When the (11-20) surface of diyttrium carbide electride (space group R-3m) (d_slab = 7.1 Å) is calculated with LDA (remark: doubtful: it includes the strain energy of another functional's geometry), the surface energy σ is 1.38 J/m².

We ran SevenNet-0 (machine-learned potential) on the (110) surface of Li2AgCd (space group F-43m) (11.4 Å film) and found that its surface energy σ is 0.57 J/m².

We ran PBEsol on the (111) surface of α-iron (d_slab = 8.9 Å) and found that its surface energy σ is 3.21 J/m². In the lab, Fe (Im-3m) shows a mean surface energy of 2.17 J/m².

We ran PBEsol on the (110) surface of vacancy-ordered double perovskite cesium hexachlorostannate (d_slab = 3.7 Å) and found that its surface energy σ is 0.12 J/m².

When the (11-20) surface of wurtzite magnesium selenide (space group P6_3mc) (d_slab = 8.4 Å) is calculated with PET-OMat-S (machine-learned potential), the surface energy σ is 0.40 J/m².

We ran PBEsol on the (001) surface of Cd2IP3 (space group C2/c) (d_slab = 3.7 Å) and found that its surface energy σ is 0.42 J/m².

We ran PBEsol on the (101) surface of Ni2S2Tl (space group I4/mmm) (d_slab = 10.7 Å) and found that its surface energy σ is 0.50 J/m².

We ran PBEsol+U on the (100) surface of ZrTiO4 (space group I-4m2) (5.8 Å film) (remark: doubtful: it includes the strain energy of another functional's geometry) and found that its surface energy σ is 0.86 J/m².